Simulation summary

In0.125Ga0.875As/Al0.75Ga0.25As on In0.125Al0.875As(001) by HSE06+SOC => electron barrier from the first layer into the second 0.456 eV, hole barrier from the first layer into the second 0.409 eV, theoretical first layer's gap 1.02 eV, theoretical second layer's gap 1.89 eV
In0.125Al0.875N/GaN on Al0.0625Ga0.9375N(0001) by HSE06+SOC => electron barrier from the first layer into the second -0.649 eV, theoretical first layer's gap 4.35 eV, theoretical second layer's gap 3.23 eV
Ge/SiSn (Sn content 3.125%) heterostructure on Si₀.₃₁₂₅Ge₀.₆₈₇₅(001) by HSE06+SOC => electron barrier from the first layer into the second -0.647 eV, hole barrier from the first layer into the second 0.649 eV, theoretical first layer's gap 0.699 eV, theoretical second layer's gap 0.701 eV
GaSb/CdSe heterostructure on GaSb(110) by HSE06+SOC (remark: this method failed a lab check: barrier for electrons) => electron barrier from the first layer into the second -0.679 eV
InP/AlAs₀.₁₈₇₅P₀.₁₂₅Sb₀.₆₈₇₅ heterostructure on InP(001) by HSE06+SOC => electron barrier from the first layer into the second 0.611 eV, hole barrier from the first layer into the second -0.626 eV, theoretical first layer's gap 1.38 eV, theoretical second layer's gap 1.37 eV
InGaSb (In content 31.25%)/In₀.₁₈₇₅Al₀.₆₂₅Ga₀.₁₈₇₅Sb heterostructure on InAs₀.₃₇₅Sb₀.₆₂₅(001) by HSE06+SOC (remark: a layer has next to no gap) => electron barrier from the first layer into the second 0.678 eV, hole barrier from the first layer into the second 0.277 eV, theoretical first layer's gap 0.0412 eV, theoretical second layer's gap 0.997 eV
Ge/SiGe (Ge content 65.625%) heterostructure on Ge(001) by HSE06+SOC => electron barrier from the first layer into the second -0.179 eV, hole barrier from the first layer into the second 0.200 eV, theoretical first layer's gap 0.716 eV, theoretical second layer's gap 0.737 eV
LaAlO₃/SrSn₀.₂₅Ti₀.₇₅O₃ heterostructure on NaTa₀.₇₅Nb₀.₂₅O₃(001) by a dielectric-dependent hybrid+SOC (remark: this method failed a lab check: barrier for electrons) => electron barrier from the first layer into the second -1.67 eV
In₀.₇₅Al₀.₂₅As₀.₃₁₂₅P₀.₁₂₅Sb₀.₅₆₂₅/Hg₀.₃₁₂₅Mg₀.₆₈₇₅S₀.₁₂₅Te₀.₈₇₅ heterostructure on MgSe₀.₁₈₇₅Te₀.₈₁₂₅(110) by HSE06+SOC (remark: this method failed a lab check: barrier for electrons) => electron barrier from the first layer into the second 0.519 eV
β-(In0.125Ga0.875)2O3/β-(Al0.125Ga0.875)2O3 heterostructure on β-(Al0.125Ga0.875)2O3(001) by a dielectric-dependent hybrid+SOC => electron barrier from the first layer into the second 0.395 eV, theoretical first layer's gap 4.90 eV, theoretical second layer's gap 5.30 eV
ZnCdSe (Zn content 18.75%)/Cd₀.₆₈₇₅Mg₀.₃₁₂₅S₀.₇₅Te₀.₂₅ heterostructure on InP(001) by HSE06+SOC => electron barrier from the first layer into the second 0.385 eV, hole barrier from the first layer into the second -0.00804 eV, theoretical first layer's gap 1.46 eV, theoretical second layer's gap 1.83 eV
Zn0.9375Mg0.0625Te/Zn0.1875Cd0.8125Se on GaSb(001) by HSE06+SOC => electron barrier from the first layer into the second -1.26 eV, hole barrier from the first layer into the second 0.715 eV, theoretical first layer's gap 1.99 eV, theoretical second layer's gap 1.45 eV